DFT results

transition-state theory on r²SCAN-D4//PBE0-D3(BJ) run on gas-phase reaction Ta(NtBu)(NEtMe)3 → Ta(NtBu)(NHMe)(NEtMe)2 + C2H4 (remark: not checked against measurements) finished: log10 of the first-order rate coefficient at the high-pressure limit, in s⁻¹, at 200 °C = -16.5, log10 of the first-order rate coefficient at the high-pressure limit, in s⁻¹, at 300 °C = -11.3, log10 of the first-order rate coefficient at the high-pressure limit, in s⁻¹, at 400 °C = -7.6
transition-state theory on r²SCAN-D4//PBE0-D3(BJ) run on the gas-phase reaction GeCl3(OEt) → GeCl3(OH) + C2H4 (remark: not checked against measurements) finished: log10 of the first-order rate coefficient at the high-pressure limit, in s⁻¹, at 200 °C = -11.3, log10 of the first-order rate coefficient at the high-pressure limit, in s⁻¹, at 300 °C = -6.9, log10 of the first-order rate coefficient at the high-pressure limit, in s⁻¹, at 400 °C = -3.8
transition-state theory on CCSD(T)//PBE0-D3(BJ) run on gas-phase reaction Zr(OMe)3(OiPr) → Zr(OH)(OMe)3 + propene (remark: not checked against measurements) finished: log10 of the first-order rate coefficient at the high-pressure limit, in s⁻¹, at 200 °C = -16.8, log10 of the first-order rate coefficient at the high-pressure limit, in s⁻¹, at 300 °C = -11.4, log10 of the first-order rate coefficient at the high-pressure limit, in s⁻¹, at 400 °C = -7.7
transition-state theory on ωB97M(2)//PBE0-D3(BJ) run on gas-phase reaction SbH2(iBu) → SbH + isobutane (remark: not checked against measurements; the products need a change of spin) finished: log10 of the first-order rate coefficient at the high-pressure limit, in s⁻¹, at 200 °C = -6.7, log10 of the first-order rate coefficient at the high-pressure limit, in s⁻¹, at 300 °C = -3.2, log10 of the first-order rate coefficient at the high-pressure limit, in s⁻¹, at 400 °C = -0.8
transition-state theory on CCSD(T)//PBE0-D3(BJ) run on gas-phase reaction Si(nPr)F3 → SiHF3 + propene (remark: not checked against measurements) finished: log10 of the first-order rate coefficient at the high-pressure limit, in s⁻¹, at 200 °C = -24.7, log10 of the first-order rate coefficient at the high-pressure limit, in s⁻¹, at 300 °C = -18.0, log10 of the first-order rate coefficient at the high-pressure limit, in s⁻¹, at 400 °C = -13.4
transition-state theory on CCSD(T)//PBE0-D3(BJ) run on gas-phase reaction TiH(NEt2)3 → Ti(NEt2)2 + HNEt2 (remark: not checked against measurements; the saddle lies below the separated products; the products need a change of spin) finished: log10 of the first-order rate coefficient at the high-pressure limit, in s⁻¹, at 200 °C = -9.6, log10 of the first-order rate coefficient at the high-pressure limit, in s⁻¹, at 300 °C = -5.2, log10 of the first-order rate coefficient at the high-pressure limit, in s⁻¹, at 400 °C = -2.4
transition-state theory on r²SCAN-D4//PBE0-D3(BJ) run on gas-phase reaction Ti(MeCp)(OiPr)3 → Ti(MeCp)H(OiPr)2 + Me2CO (remark: not checked against measurements) finished: log10 of the first-order rate coefficient at the high-pressure limit, in s⁻¹, at 200 °C = -9.9, log10 of the first-order rate coefficient at the high-pressure limit, in s⁻¹, at 300 °C = -5.9, log10 of the first-order rate coefficient at the high-pressure limit, in s⁻¹, at 400 °C = -3.0
transition-state theory on PBE0-D3(BJ) run on gas-phase reaction InH2(tBu) → InH3 + Me2C=CH2 (remark: not checked against measurements) finished: log10 of the first-order rate coefficient at the high-pressure limit, in s⁻¹, at 200 °C = -3.7, log10 of the first-order rate coefficient at the high-pressure limit, in s⁻¹, at 300 °C = -0.8, log10 of the first-order rate coefficient at the high-pressure limit, in s⁻¹, at 400 °C = 1.2
transition-state theory on r²SCAN-D4//PBE0-D3(BJ) run on gas-phase reaction In(tBu)Cl2 → InHCl2 + Me2C=CH2 (remark: not checked against measurements) finished: log10 of the first-order rate coefficient at the high-pressure limit, in s⁻¹, at 200 °C = -10.0, log10 of the first-order rate coefficient at the high-pressure limit, in s⁻¹, at 300 °C = -6.0, log10 of the first-order rate coefficient at the high-pressure limit, in s⁻¹, at 400 °C = -3.2
transition-state theory on ωB97M-V//PBE0-D3(BJ) run on the gas-phase reaction Ag(OEt) → AgH + MeCHO (remark: not checked against measurements) finished: log10 of the first-order rate coefficient at the high-pressure limit, in s⁻¹, at 200 °C = 1.6, log10 of the first-order rate coefficient at the high-pressure limit, in s⁻¹, at 300 °C = 3.7, log10 of the first-order rate coefficient at the high-pressure limit, in s⁻¹, at 400 °C = 5.1
transition-state theory on ωB97M-V//PBE0-D3(BJ) run on gas-phase reaction Bi(NMe2)3 → BiH(NMe2)2 + MeN=CH2 (remark: not checked against measurements) finished: log10 of the first-order rate coefficient at the high-pressure limit, in s⁻¹, at 200 °C = -10.7, log10 of the first-order rate coefficient at the high-pressure limit, in s⁻¹, at 300 °C = -6.4, log10 of the first-order rate coefficient at the high-pressure limit, in s⁻¹, at 400 °C = -3.4
transition-state theory on PBE0-D3(BJ) run on the gas-phase reaction SiMe3(OtBu) → SiMe3(OH) + Me2C=CH2 (remark: not checked against measurements) finished: log10 of the first-order rate coefficient at the high-pressure limit, in s⁻¹, at 200 °C = -11.8, log10 of the first-order rate coefficient at the high-pressure limit, in s⁻¹, at 300 °C = -7.3, log10 of the first-order rate coefficient at the high-pressure limit, in s⁻¹, at 400 °C = -4.1
transition-state theory on r²SCAN-D4//PBE0-D3(BJ) run on gas-phase reaction SbH2(NEt2) → SbH2(NHEt) + C2H4 (remark: not checked against measurements) finished: log10 of the first-order rate coefficient at the high-pressure limit, in s⁻¹, at 200 °C = -12.7, log10 of the first-order rate coefficient at the high-pressure limit, in s⁻¹, at 300 °C = -8.2, log10 of the first-order rate coefficient at the high-pressure limit, in s⁻¹, at 400 °C = -4.9
transition-state theory on r²SCAN-D4//PBE0-D3(BJ) run on gas-phase reaction Si(tBu)Cl3 → SiHCl3 + Me2C=CH2 (remark: not checked against measurements) finished: log10 of the first-order rate coefficient at the high-pressure limit, in s⁻¹, at 200 °C = -22.2, log10 of the first-order rate coefficient at the high-pressure limit, in s⁻¹, at 300 °C = -16.0, log10 of the first-order rate coefficient at the high-pressure limit, in s⁻¹, at 400 °C = -11.6
transition-state theory on r²SCAN-D4//PBE0-D3(BJ) run on gas-phase reaction Ge(OMe)4 → GeH(OMe)3 + HCHO (remark: not checked against measurements) finished: log10 of the first-order rate coefficient at the high-pressure limit, in s⁻¹, at 200 °C = -14.7, log10 of the first-order rate coefficient at the high-pressure limit, in s⁻¹, at 300 °C = -9.7, log10 of the first-order rate coefficient at the high-pressure limit, in s⁻¹, at 400 °C = -6.2
transition-state theory on ωB97M-V//PBE0-D3(BJ) run on gas-phase reaction SiH2Me2 → SiMe2 + H2 (remark: not checked against measurements) finished: log10 of the first-order rate coefficient at the high-pressure limit, in s⁻¹, at 200 °C = -16.9, log10 of the first-order rate coefficient at the high-pressure limit, in s⁻¹, at 300 °C = -11.6, log10 of the first-order rate coefficient at the high-pressure limit, in s⁻¹, at 400 °C = -7.8
transition-state theory on ωB97M(2)//PBE0-D3(BJ) run on gas-phase reaction Zr(vinyl)Cl3 → ZrHCl3 + C2H2 (remark: not checked against measurements; the saddle lies below the separated products) finished: log10 of the first-order rate coefficient at the high-pressure limit, in s⁻¹, at 200 °C = -5.6, log10 of the first-order rate coefficient at the high-pressure limit, in s⁻¹, at 300 °C = -2.3, log10 of the first-order rate coefficient at the high-pressure limit, in s⁻¹, at 400 °C = 0.0
transition-state theory on CCSD(T)//PBE0-D3(BJ) run on gas-phase reaction LiEt → LiH + C2H4 (remark: not checked against measurements; the saddle lies below the separated products) finished: log10 of the first-order rate coefficient at the high-pressure limit, in s⁻¹, at 200 °C = 3.8, log10 of the first-order rate coefficient at the high-pressure limit, in s⁻¹, at 300 °C = 5.4, log10 of the first-order rate coefficient at the high-pressure limit, in s⁻¹, at 400 °C = 6.5